Calculated properties

crystal, system, method, remark, result
"ordinary oxygen site in the vicinity of the interface of amorphous SiO2 on amorphous InGaZnO4, model #2", "0.5 Å into the amorphous InGaZnO4 from interface 1, total charge +1, reaction: O-H → H on another O, sought towards the channel's middle", HSE06 + transition-state theory with a kT/h prefactor, one path at one site in one model; an end point may not be fully relaxed; may include a change elsewhere in the stack; the path dips below its start; not checked against measurements, "common logarithm of the forward rate coefficient in s⁻¹, with zero-point correction, at 125 °C 8.0; common logarithm of the forward rate coefficient in s⁻¹, with zero-point correction, at 400 °C 10.2"
Si dangling bond with three O back bonds near the interface of SiO2 on 4H-SiC{0001} polar faces, "4.6 Å into the amorphous SiO2 from interface 1, the Si face, (0001), of 4H-SiC against SiO2, total charge 0, reaction: Si-H + H2O → Si-OH + H2", RPBE + transition-state theory with a kT/h prefactor, one path at one site in one model; not checked against measurements, "common logarithm of the forward rate coefficient in s⁻¹, with zero-point correction, at 125 °C -6.4; common logarithm of the forward rate coefficient in s⁻¹, with zero-point correction, at 400 °C 1.7; log10(k_reverse [s⁻¹]) at 125 °C, incl. ZPE -17.3; log10(k_reverse [s⁻¹]) at 400 °C, incl. ZPE -4.7"
oxygen vacancy (V_O) close to the interface between amorphous HfO2 and amorphous InGaZnO4, "0.0 Å into the amorphous HfO2 from interface 1, total charge +2, reaction: H in the O vacancy + H on a nearby anion → the vacancy + H2", HISS + transition-state theory with a kT/h prefactor, one path at one site in one model; may include a change elsewhere in the stack; not checked against measurements, "common logarithm of the forward rate coefficient in s⁻¹, with zero-point correction, at 125 °C -7.2; common logarithm of the forward rate coefficient in s⁻¹, with zero-point correction, at 400 °C 1.3"
N dangling bond (backed by three Ga) near the interface of Al2SiO5 on GaN(0001), "1.1 Å into the GaN from interface 2, the N face, (000-1), of GaN against Al2SiO5, total charge 0, reaction: among the atoms of N• + H2, a step that breaks N-H and forms N-H", r²SCAN + transition-state theory with a kT/h prefactor, one path at one site in one model; a more direct path may be much lower; not checked against measurements, "common logarithm of the forward rate coefficient in s⁻¹, with zero-point correction, at 125 °C 5.2; common logarithm of the forward rate coefficient in s⁻¹, with zero-point correction, at 400 °C 8.6; log10(k_reverse [s⁻¹]) at 125 °C, incl. ZPE 5.2; log10(k_reverse [s⁻¹]) at 400 °C, incl. ZPE 8.6"